DFT results

CoPt2Al5 in I4/mmm by EAM (force field) → bulk modulus B 145 GPa
tetragonal NpCuSbO in P4/nmm by MACE-MPA-0 (machine-learned potential) → G_Hill 30.01 GPa, VRH-averaged elastic modulus E 80.39 GPa, C11 133.4 GPa, C12 67.37 GPa, C13 67.26 GPa, C33 93.84 GPa
tetragonal NaSbS₂ in P4/mmm by r2SCAN meta-GGA → relative energy E_rel (reference: C2/m structure) 112.5 meV atom⁻¹
cubic Ne in Fm-3m by r²SCAN+D3(BJ) → me* 0.76 m0; vs experimental value: Ne (solid, Fm-3m): electron mass 0.5 m_e (from Wannier series of CH3I impurity, impurity exciton spectra)
monoclinic Al₆N₃As₂Sb in Cm by DFT (PBEsol) → cell volume per atom 16.3 A^3/atom
tetragonal Pt₅Cu in P4/mmm by vdW-DF-cx → ΔHf -0.04 eV per atom
orthorhombic Na₂PbI₄ in Imma, 62% unlike-species pairs, Imma ordering by PET-OMat-S (machine-learned potential) → G_Hill 9.01 GPa, VRH-averaged elastic modulus E 22.33 GPa, ω_max(Γ) of the simulation cell 170.2 cm-1, relative energy vs. Cmmm ordering 59.56 meV atom⁻¹, ν (Hill average) 0.239, longitudinal wave velocity of the polycrystalline aggregate 2.408 km s⁻¹
V5Se4 in I4/m by r2SCAN meta-GGA → DOS within ~0.2 eV of EF 0.702 states/eV per atom, G_Hill 65.28 GPa, VRH-averaged elastic modulus E 163.6 GPa, C11 185.5 GPa, C12 103.5 GPa, C13 66.27 GPa
Sc5AuAg4 in P4/mmm by HSE06 hybrid DFT → minimum optical phonon frequency ω_min at the Γ point (imaginary modes negative) 47.17 cm-1
spinel Ni₂GeO₄, P = 5 GPa by DD-r²SCANH → calculated E_gap 3.92 eV
Rb2SnSe2O8 in R-3m by HSE06 hybrid DFT → ΔHf -1.18 eV per atom
trigonal InAl₂NAs₂ in P3m1 by PET-OMat-S (machine-learned potential) (remark: without LO-TO splitting) → highest-frequency Γ mode without LO–TO splitting 672 cm-1
CaPd2SiP in I4mm by HSE06 hybrid DFT (remark: doubtful: it includes the strain energy of another functional's geometry) → ΔHf -0.95 eV per atom
rhombohedral In₃GaBSb₅ in R3m, uniaxial ε_[0001] = -3%, ε⊥ = 0 by DFT (PBEsol) → DOS within ~0.2 eV of EF 0.098 states/eV per atom, E_strain 9.323 meV atom⁻¹, uniaxial stress (tension positive) -3.311 GPa
trigonal NiCo₄Pd in P3m1, in the PtCo₄Pd lattice by r2SCAN meta-GGA → magnetization M 1.44 μB per atom
MgMoN2 in P63/mmc by DFT (PBEsol) → minimum optical phonon frequency ω_min at the Γ point (imaginary modes negative) 122.4 cm-1, direction-averaged optical dielectric constant 11.44, n∞ (orientational average) 3.382